{"compound": "La8SbP3Te4", "space_group": "R-3m", "system": "neutral La vacancy (next to 2 P, 1 Sb and 3 Te), 32-atom cell", "method": "r²SCAN", "mean outward NN displacement Δr around the defect [angstrom]": 0.020, "greatest distance moved by any host atom [angstrom]": 0.183}
{"compound": "monoclinic Li3VF6", "system": "neutral vanadium-on-lithium antisite (site 5 of 5), 60-atom cell", "method": "TASK", "net spin magnetic moment per cell [μB]": 16, "largest atomic spin magnetic moment [μB]": 2.640}
{"compound": "orthorhombic ordered Hg0.5Zn0.5Se", "space_group": "Pna2_1, no. 33", "method": "r²SCAN", "m_e* [m_0]": 0.05}
{"compound": "trigonal Ta2Mo2Se5Te3", "space_group": "P3m1, no. 156", "system": "Ta_{i}^{×}, 36-atom cell, from the pure elements", "method": "GGA-PBEsol", "remark": "doubtful: it includes the strain energy of another functional's geometry", "defect formation enthalpy ΔH_f [eV]": 1.50}
{"compound": "rhombohedral RbLaTl2I6", "space_group": "R3, no. 146", "system": "Cd_{Tl} (site 1 of 2), 1 in 6", "method": "PBEsol+D3(BJ)", "net spin magnetic moment per cell [μB]": 1, "largest atomic spin magnetic moment [μB]": 0.468}
{"compound": "hexagonal Mn7As4", "space_group": "P-6m2, no. 187", "method": "r²SCAN", "spin polarisation in the vicinity of the Fermi level [%]": -9.52, "largest atomic spin magnetic moment [μB]": 4.126}
{"compound": "trigonal Hf3TaAl2C2", "space_group": "P3m1, no. 156", "system": "Sc_{Hf} (site 2 of 3), 1 in 12", "method": "PET-MAD-S 1.6 (machine-learned potential)", "substitution energy E_sub [eV]": 0.40}
{"compound": "V3Cr3Ge2", "space_group": "R32", "method": "MS0", "mean density of states in a window of roughly ±0.4 eV centred on E_F [states/eV per atom]": 0.546}